First-principles data

Within HSE06, monoclinic Eu$_{2}$CN$_{2}$Cl$_{2}$ [C2/m] is found to have a computed bandgap energy of 2.74 eV.

tetragonal CdNi$_{6}$Ta [P4/mmm] (biaxially strained by -3% in the (001) plane, cell otherwise fixed) was studied in BEEF-vdW, where its 589 nm reflectivity equals 62.69 %, its index of refraction at 589 nm equals 2.896, its Im(ñ) at 589 nm equals 3.983, its index of refraction at 193 nm equals 1.147 and its Im(ñ) at 193 nm equals 1.961.

Within PBEsol+DMFT, tetragonal AlTa$_{2}$V$_{3}$ [P4/mmm] is found to have a max. long-lived d moment (PM state) of 0.315 μB, a maximum equal-time d-shell moment of 1.945 μB and a quasiparticle mass enhancement factor m*/m$_{b}$ of 1.253.

Within PET-OMat-S (machine-learned potential), Cd4Hg3S2Se5 [R3m] is found to have a softest optical mode frequency at q = 0 (negative if unstable) of -112.5 cm^-1.

rhombohedral W$_{2}$V$_{5}$ [R$\bar{3}$m] was studied in r²SCAN, where its computed bandgap energy equals 0.00 eV.

monoclinic CoCaS$_{2}$O$_{8}$ [C2/m] (ε_[100] = +0.5%, uniaxial) was studied in HSE06, where its net magnetic moment μ equals 0.25 μB per atom.

cubic elemental sulfur [Pm$\bar{3}$m] was studied in PBEsol (remark: doubtful), where its Fermi-surface average of v$_{F}$ equals 15.27 10⁵ m/s.

Within HSE06, trigonal NiRbO$_{6}$I [P312] (at a pressure of 3 GPa) is found to have a lattice parameter a of 4.903 angstrom, a c-axis lattice parameter of 6.246 angstrom, a calculated density of 4.687 g/cm3, a mean distance to the closest neighbouring atom of 1.958 angstrom, a shortest Rb nearest-neighbour distance of 2.782 angstrom and a longest center-to-vertex distance in the Rb coordination polyhedron of 2.782 angstrom.

Within SOGGA, tetragonal AlV$_{3}$ [P4/mmm] is found to have a computed bandgap energy of 0.00 eV. Measurements on AlV3 (phase not stated) find a band gap of 0 eV (a metal, no gap).

Within PBEsol+D3, trigonal Bi$_{2}$Ag [P$\bar{3}$m1] is found to have a mean atomic volume of 26.6 A^3/atom.

tetragonal Co$_{2}$SSe [I$\bar{4}$2d] was studied in vdW-DF2, where its mean density of states in a window of roughly ±0.2 eV centred on E$_{F}$ equals 1.269 states/eV per atom, its C$_{11}$ equals 102.7 GPa, its C$_{12}$ equals 78.53 GPa, its C$_{13}$ equals 81.43 GPa, its C$_{33}$ equals 107.5 GPa and its C$_{44}$ equals 17.36 GPa.

orthorhombic TiMoZrHfO$_{8}$ [P222] (ε_[010] = +0.8%, uniaxial) was studied in MACE-MPA-0+D3(BJ) (machine-learned potential), where its elastic strain energy equals 0.613 meV atom⁻¹ and its uniaxial normal stress (compression negative) equals 2.213 GPa.